Computed values

Mn6GeSi (P4/mmm) | LDA (remark: not the ground state; doubtful: it includes the strain energy of another functional's geometry) | formation energy from the elements -0.06 eV atom⁻¹
Ba2FeNbO6 (Pmm2) | GGA-PBE | formation energy from the elements -2.50 eV atom⁻¹
CsRbAu2 (Fm-3m) | PET-OMAD-S (machine-learned potential) | formation energy from the elements -0.13 eV atom⁻¹
TiMoSSe3 (P3m1) | rev-vdW-DF2 | formation energy from the elements -0.91 eV atom⁻¹